Simulation summary

| Crystal | System | Method | Remark | Shortest O-H bond distance [Å] | Longest O–H bond [Å] | Interatomic distance between bonded O and Hf atoms [Å] | H···A distance as acceptor A in O–H···A [Å] | H···Se distance of the donated hydrogen bond [Å] |
|---|---|---|---|---|---|---|---|---|
| ($\bar{1}$11)-oriented monoclinic HfO$_2$ after surface hydroxylation (2.3 × 10¹⁴ terminal and 2.3 × 10¹⁴ bridging OH groups/cm²) | surface O atom (bonded to 2 H and Hf; accepting an H bond from O, donating an H bond to Se; 0.2 Å above the adsorbate-free surface's top heavy atom) beside reacted H2Se (split into HSe (on Hf) and H (on O)), coverage 0.76 per nm² | r²SCAN+rVV10 | other products may be lower | 0.96 | 1.03 | 2.24 | 2.18 | 2.10 |